formula & symmetry & case & functional & remark & result \\
\hline
B2 PdAl & - & - & MS2 & - & average volume per atom 14.2 Å³ per atom \\
hexagonal CsScS$_{2}$ & #194 & - & r2SCAN+D3(BJ)+SOC & - & electron band mass 0.56 m_0 \\
Mg4ZnCdO6 & C2 & - & DFT (r2SCAN) & - & harmonic average of the effective mass of holes over crystal directions 0.952 m_0 \\
monoclinic La$_{2}$Nb$_{2}$O$_{7}$ & #12 & - & MACE-MPA-0 (machine-learned potential) & - & isotropic shear modulus μ (Hill approximation) 17.18 GPa; Hill-averaged Young's modulus 47.84 GPa; isotropic Poisson ratio (VRH) 0.392; longitudinal wave velocity of the polycrystalline aggregate 4.503 km/s; aggregate shear-wave velocity V$_{S}$ 1.898 km/s; θ$_{D}$ from the mean sound velocity 242.8 K \\
rhombohedral ordered Ge$_{1.5}$Si$_{1.5}$C$_{2}$ & #160 & at 1 GPa & r2SCAN+rVV10 & - & density of electronic states g(E) within roughly 0.2 eV on either side of the Fermi level 0.197 states/eV per atom \\
tetragonal Fe$_{4}$Ni$_{2}$GaPb & #115 & - & PBEsol+DMFT & - & largest lasting magnetic moment of any d shell in the paramagnetic regime 2.387 μ_B; largest instantaneous d-shell moment m$_{inst}$ 2.630 μ_B \\
rhombohedral Co$_{3}$Cu$_{3}$C$_{2}$ & #155 & - & PET-OMat-S (machine-learned potential) & without LO-TO splitting & maximum zone-center phonon frequency (no LO-TO splitting) 681 1/cm \\
trigonal Zn$_{3}$Al$_{3}$Si$_{2}$TaO$_{14}$ & #150 & - & DFT (PBEsol) & without LO-TO splitting & maximum zone-center phonon frequency (no LO-TO splitting) 977 1/cm \\